First-principles data

1. diamond-cubic germanium (Fd-3m), N_Ge-V_Ge, at the measured lattice, charge 0, spin 1/2, about Cs symmetry, nucleus: Ge with 3 Ge at 2.45 to 2.47 Å, with the most spin: PBEsol on HSE06 geometries (remark: probably depends on the cell's size; sensitive to the k-mesh; rough, as it's sensitive to the k-mesh; the isotropic part lacks core polarization) isotropic ⁷³Ge hyperfine constant -120 MHz, ⁷³Ge dipolar hyperfine constant T (A∥ = a_iso + 2T) -9.57 MHz